First-principles data

monoclinic HfO2, Cu–Sn defect pair (Cu_i–Sn_Hf), charge -1, atom: Cu with 3 O at 1.95 to 2.07 Å, 1 Sn at 2.42 Å and 3 Hf at 2.71 to 2.85 Å, part of the defect by r2SCAN ΔSCF (remark: such values missed their lab check, which had only other elements) => Cu 2p core-level binding energy shift relative to substitutional Cu on the Hf site in charge state -3 2.35 eV, initial-state component of the Cu 2p XPS chemical shift, referenced to copper substituting for hafnium in the -3 charge state 2.77 eV, final-state screening term in ΔEB(Cu 2p) relative to Cu_Hf(q = -3) -0.42 eV